A defect pair of a Nb dopant on a Hf site and a F interstitial defect in monoclinic hafnium oxide (charge -2, spin 1, about C1 symmetry, nucleus: Nb with 7 O at 2.07 to 2.33 Å, part of the defect and with the most spin) was studied in HSE (remark: not checked against measurements), where its ⁹³Nb quadrupolar coupling constant (C_Q) equals -60.4 MHz and its asymmetry parameter η equals 0.71.